Calculated properties

[r²SCAN molecular dynamics] initially bare Mo(110), then modified (added Br: 3.6 per nm²), recoil ejection of MoBr from the surface, kick along the outward normal to the group MoBr as a whole with ligands that it shared with its neighbours, which has 10 Mo-Mo and 2 Br-Mo bonds to the surface and whose Mo lies 2.07 Å below the highest atom, 0.84 nm² cell at 0 K, one trajectory after a recoil of 9.744 eV: net restoring force F acting on the recoiling MoBr at 16.39 fs = 3.26 eV/Å, net restoring force F acting on the recoiling MoBr at 34.19 fs = 3.53 eV/Å, net restoring force F acting on the recoiling MoBr at 53.6 fs = 2.88 eV/Å, net restoring force F acting on the recoiling MoBr at 75.13 fs = 2.29 eV/Å, net restoring force F acting on the recoiling MoBr at 99.18 fs = 2.22 eV/Å, net restoring force F acting on the recoiling MoBr at 130.12 fs = 1.96 eV/Å